First-principles data

Q: What does GGA-PBEsol give for Cd3Zn4S4Se3 (R3m, #160)?
A: The mean electron mass is 0.11 m_e.

Q: What does r2SCAN meta-GGA give for TiRuTe (F-43m)?
A: The mean electron mass is 0.65 m_e.

Q: What does DFT-LDA give for Ga4Al3Sb7 (gallium aluminum antimonide) (R3m, #160)?
A: The mean electron mass is 0.04 m_e.

Q: What does LAK give for α-Cs3Sb2Cl9 (P321, #150)?
A: The mean electron mass is 0.93 m_e.

Q: What does GFN1-xTB (tight binding) give for Cu4ClI3 (Cm, #8) (1 GPa)?
A: The mean electron mass is 0.22 m_e.

Task: estimate the PBEsol+D3 result for spinel Sn3N4.
Answer: mean electron mass 0.08 m_e

Q: What does GGA-PBEsol give for InGaAlP3 (indium gallium aluminum phosphide) (P3m1, #156) (+2.25% (11-20) biaxial strain, out-of-plane dimension fixed)?
A: The mean electron mass is 0.10 m_e.

Q: What does GGA-PBE give for Sc5GaN6 (scandium gallium nitride) (C2/m, #12)?
A: The mean electron mass is 0.28 m_e.

Task: estimate the GGA-PBEsol result for GeSi5N8 (Pm) (+2.25% shear strain between [001] and [010]).
Answer: mean electron mass 0.50 m_e

Q: What does GGA-PBEsol give for YAlO3 (Imma)?
A: The mean electron mass is 0.78 m_e.

Task: estimate the GGA-PBE result for Ca2GeO4 (Pbam, #55).
Answer: mean electron mass 0.39 m_e

Task: estimate the GGA-PBEsol result for KLaSn2O6 (potassium lanthanum tin oxide) (I-42m, #121) (under biaxial strain of -1.5% in the (001) plane).
Answer: mean electron mass 0.33 m_e

Task: estimate the GGA-PBEsol result for Cs3ZnCl5 (cesium zinc chloride) (I4/mcm, #140).
Answer: mean electron mass 0.42 m_e

Q: What does GGA-PBEsol give for Sn3Ge2SiN8 (Pm, #6)?
A: The mean electron mass is 0.20 m_e.

Q: What does GGA-PBE give for YScAl4N6 (yttrium scandium aluminum nitride) (Cm, #8)?
A: The mean electron mass is 0.42 m_e.

Task: estimate the GGA-PBEsol result for Ga2Al2P3Sb (Pm).
Answer: mean electron mass 0.25 m_e